Simulation summary

Pa3Co4Ni2Ga5 (Immm, orthorhombic); DFT-r2SCAN; current spin polarization (I_maj − I_min)/(I_maj + I_min): 0.0 %; ħω_p (minimum over directions): 1.71 eV; max. eigenvalue of the ωp tensor: 3.85 eV; product of bulk resistivity and electron mean free path: 17.2 10⁻¹⁶ Ω m²; ρλ figure of merit along the optimum axis: 9.2 10⁻¹⁶ Ω m²; resistivity–mean free path product along the least favorable axis: 38.6 10⁻¹⁶ Ω m²
α-zinc thioaluminate; DFT-r2SCAN; formation enthalpy: -1.20 eV per atom
lithium hydrosulfide (LiHS) (Ama2, orthorhombic); DFT-r2SCAN; density: 1.41 g/cc; E_hull (compound itself excluded from the hull): -29 meV/atom; E_coh per atom: 3.16 eV per atom; vs measured: LiHS (P42/mmc): density 1.38 g/cm³
CaMn2As2 (P63/mmc); DFT-r2SCAN; electron effective mass for density of states calculations: 2.35 m₀; m*e along the lightest axis: 0.84 m₀; heaviest principal electron mass: 1.10 m₀; splitting between the lowest and next conduction bands at the conduction band minimum: 0.69 eV; valence-band DOS effective mass: 0.87 m₀; mh* along the lightest direction: 0.39 m₀
discandium carbide (Sc2C) (P-3m1, trigonal); r2SCAN, from the optical spectrum; Drude plasma energy ħω_p: 2.68 eV
Heusler LuAu2In; DFT-r2SCAN; formation enthalpy: -0.72 eV per atom
Ca5Sn2As6 (Pbam, orthorhombic), NM calculation; DFT-r2SCAN; density: 4.40 g/cc; E_coh per atom: 3.66 eV per atom
Ga2TeSe2 (Cc, monoclinic); r2SCAN+rVV10; magnetization M: 0.00 μB per atom
lithium zinc bromide (Li2ZnBr4) (Pmn2_1, orthorhombic); DFT-r2SCAN; electronic contribution to the dielectric constant: 2.98
TlGe2IBr4 (I4/mcm); DFT-r2SCAN; formation enthalpy: -0.61 eV per atom
L12 Ni3Ge (Pm-3m, cubic); DFT-r2SCAN; density: 9.37 g/cc; E_hull (compound itself excluded from the hull): -38 meV/atom; E_coh per atom: 4.70 eV per atom; total density of states (TDOS) at EF: 0.53 per eV per atom
CrSi2-type WAl2 (P6222); DFT-r2SCAN; density: 8.66 g/cc; E_hull (compound itself excluded from the hull): 162 meV/atom; E_coh per atom: 5.07 eV per atom; total density of states (TDOS) at EF: 0.73 per eV per atom